TaNbCo₆ in P4/mmm by DFT-LDA (remark: doubtful: it includes the strain energy of another functional's geometry) => formation energy -0.27 eV per atom
Mn₂Co₃Ni₃ in P-4m2 by GGA-PBE => formation energy 0.01 eV per atom
BiSc₃Se₂Te₂S₂, isolated sheet by GGA-PBE => formation energy -1.23 eV per atom
vacancy-ordered double perovskite Cs₂SnCl₆ by PET-OMAD-S (machine-learned potential) => formation energy -1.59 eV per atom